Calculated properties

Calculations on a vacuum-separated ZrO2 (101) slab containing 7 cation layers and constructed from the monoclinic structure (space group P21/c) (pristine surface) with r²SCAN+rVV10 (remark: not checked against measurements; the k-mesh can miss a band edge) yield a VBM depth below the mean vacuum level of the two faces of 6.39 eV, an Eea averaged over the two sides of 1.95 eV and a calculated energy band gap (counting any surface states) of 4.44 eV.